Calculations on ordered Ga₂S₁.₅Te₁.₅ (Cm) with DFT (LDA) yield a density of states N(E) averaged over approximately E_F ± 0.4 eV of 0.274 states/eV per atom.
Calculations on ZrMo₂N₃ (Cmc2₁) with DFT (r2SCAN) yield a lattice parameter a of 2.973 Å, a lattice constant b of 15.14 Å, a c-axis length of 5.757 Å, a ρ of 8.335 g/cm^3, a ⟨d_NN⟩ of 2.176 Å and a shortest interatomic contact of 2.129 Å.
Calculations on Br substituting for Te (BrTe) (site 2 of 4) in Sb₂SeTe₂ (P1) (1-in-12 replacement) with DFT (r2SCAN) (remark: doubtful: it includes the strain energy of another functional's geometry) yield a ΔE_sub of -0.3 eV.
Calculations on a (0 1 0)-oriented surface of ReCoP (Pnma) (film thickness 7.5 Å) with SevenNet-l3i5 (machine-learned potential) yield a surface energy σ of 1.7 J m⁻².
With DFT (LDA), we obtain for a (0 1 0)-oriented surface of γ-Y₂Si₂O₇ (P2₁/c) (film thickness 5.4 Å) an electron affinity of 2.9 eV.
With DFT-PBE, we obtain for a (112̄0)-oriented surface of ordered In₀.₅Ga₀.₅As₀.₅Sb₀.₅ (R3m) (film thickness 4.4 Å) a ⟨d_NN⟩ of 2.551 Å, a separation of the film's two opposite outermost atomic planes of 2.840 Å and a shortest interatomic contact of 2.472 Å.
With HSE06@PBE, we obtain for the (11-20) surface of MgCdSe2 (P3m1) (8.5 Å film) a calculated E_g (direct) of 2.887 eV.
With DFT-PBE, we obtain for ordered LiTa₀.₅Nb₀.₅O₃ (C2) a calculated E_gap of 3.8 eV.